First-principles data

AgMn2GaTe4 in I-42m
functional: MACE-MPA-0 (machine-learned potential)
remark: not the ground state
lowest ω_opt(Γ) (< 0 if imaginary): 41.29 1/cm

Na2CaHfTe4 in P2/m, -2.4% biaxial strain in the (001) plane
functional: r2SCAN
remark: without LO-TO splitting
highest phonon wavenumber at q = 0 (without LO–TO splitting): 220 1/cm

W3Ta in P4/mmm, on the lattice of W3Mo
functional: TM
average DOS within approximately ±0.2 eV of the Fermi level: 0.348 states/eV per atom
mean Fermi velocity ⟨v_F⟩: 7.865 10⁵ m/s

Mg2Hg4SeS5 in Cm
functional: HSE06
calculated E_g: 1.6 eV

ordered Sr0.5Ca0.5O in R-3m, -1.5% biaxial strain in the (11-20) plane
functional: PET-OMat-S (machine-learned potential)
direction-averaged lattice contribution to the thermal conductivity at 300 K: 7.654 W m-1 K-1
κ_L (⊥ c, 300 K): 7.738 W m-1 K-1
c-axis κ_lat at 300 K: 7.486 W m-1 K-1
direction-averaged lattice contribution to the thermal conductivity at 300 K with every element isotopically pure: 7.700 W m-1 K-1

Al4CS2O2 in Cmc21
functional: MACE-MPA-0+D3(BJ) (machine-learned potential)
heat of formation: -1.5 eV atom⁻¹

BAl2P3 in Immm
functional: MS0
volume per atom: 14 Å³ per atom

TiRu5Si4 in P4/mmm
functional: PBEsol
volume per atom: 13 Å³ per atom

Fe2IrZn in P4/mmm
functional: HSE06
average DOS within approximately ±0.2 eV of the Fermi level: 0.285 states/eV per atom
spin polarization near E_F: -45.80 %
highest spin moment of any atom: 3.281 μB

Ta2NbWAg2 in Cmmm
functional: rev-vdW-DF2
average DOS within approximately ±0.2 eV of the Fermi level: 0.576 states/eV per atom

hexagonal perovskite Ba5Nb4O15
functional: PBEsol
heat of formation: -3.0 eV atom⁻¹

Li2PbGeS3Se in Cm
functional: HSE06
length of lattice vector a: 8.033 angstrom
lattice parameter b: 9.232 angstrom
c-axis length: 6.136 angstrom
crystal density: 4.473 g/cm³
average nearest-neighbor distance: 2.370 angstrom
conventional unit cell angle β: 130.1 °